Task: estimate the DFT-r2SCAN result for AlRu3Si2 in Pmma, No. 51.
Answer: theoretical density 8.46 g/cm^3, signed distance to the hull of all other phases (positive above) -3 meV/atom, crystal binding energy relative to isolated atoms 6.05 eV/atom and DOS at E_F 0.17 per eV per atom

Task: estimate the DFT-r2SCAN result for Nb2Tl4O7 in P-3m1, No. 164.
Answer: theoretical density 6.96 g/cm^3, signed distance to the hull of all other phases (positive above) 29 meV/atom and crystal binding energy relative to isolated atoms 5.08 eV/atom

Q: What does DFT-r2SCAN give for PtYbP in P-6m2, No. 187?
A: The theoretical density is 11.57 g/cm^3, the signed distance to the hull of all other phases (positive above) is 15 meV/atom and the crystal binding energy relative to isolated atoms is 5.07 eV/atom.

Task: estimate the DFT-r2SCAN result for NdGaC in C2/m.
Answer: theoretical density 6.53 g/cm^3, signed distance to the hull of all other phases (positive above) -4 meV/atom and DOS at E_F 0.16 per eV per atom